First-principles data

strontium lanthanum titanium oxide (SrLa₄Ti₄O₁₅) (P3c1, #158) by DFT (r2SCAN) -> high-frequency relative permittivity 5.41, lowest optical phonon frequency at Γ 40 cm⁻¹, highest Γ-point phonon frequency including LO–TO splitting 785 cm⁻¹, mean infrared-active phonon frequency 116 cm⁻¹
cesium tin sulfide (Cs₂SnS₃) (Cmcm, #63) by DFT (r2SCAN) -> high-frequency relative permittivity 4.04
sodium magnesium fluoride (P4/mbm, #127) by DFT (r2SCAN) -> high-frequency relative permittivity 1.89, lowest optical phonon frequency 48 cm⁻¹, highest Γ-point phonon frequency including LO–TO splitting 641 cm⁻¹, Na vibrational wavenumber (in phase with its own images) 155 cm⁻¹
Pt₃P₂S₈ (P3̄m1, #164) by DFT (r2SCAN) -> high-frequency relative permittivity 5.96
BiSbS₂I₂ (Pmn2₁, #31) by DFT (r2SCAN) -> high-frequency relative permittivity 8.05, lowest optical phonon frequency at Γ 17 cm⁻¹, highest Γ-point phonon frequency including LO–TO splitting 330 cm⁻¹, mean infrared-active phonon frequency 17 cm⁻¹
BaGeN2 (Cmce) by DFT (r2SCAN) -> high-frequency relative permittivity 5.33, lowest optical phonon frequency at Γ 70 cm⁻¹, highest Γ-point phonon frequency including LO–TO splitting 882 cm⁻¹, mean infrared-active phonon frequency 123 cm⁻¹
Zn₂SeO₃Cl₂ (Pccn, #56) by DFT (r2SCAN) -> high-frequency relative permittivity 3.13
Cs₂Y₂Se₃O₁₃ (C2/c, #15) by DFT (r2SCAN) -> high-frequency relative permittivity 2.76, lowest optical phonon frequency at Γ 12 cm⁻¹, highest Γ-point phonon frequency including LO–TO splitting 935 cm⁻¹